DFT results

Task: estimate the HSE result for Bi2 Br1 S4 Sb1 (space group C2/m, #12).
Answer: calculated band gap 0.61 eV

Task: estimate the DD-RSH-CAM with spin-orbit coupling result for Ga1 O3 Sc1 (space group C2/m, #12).
Answer: calculated band gap 6.79 eV

Q: What does HSEsol give for Ba1 Rh2 Si9 (space group C2/c, #15)?
A: The calculated band gap is 0.34 eV.

Task: estimate the r2SCAN+U result for Bi1 Fe1 O3 (space group P4mm, #99).
Answer: calculated band gap 2.10 eV